Calculated properties

the reaction CH3CH2I* → CH3CHI* + H* on Ru(0001) precovered with 2.5 acac per nm², 1.59 nm² cell, acac: acetylacetonate by optB88-vdW//rev-vdW-DF2 (remark: not checked against measurements) -> reaction energy with each species adsorbed separately 0.81 eV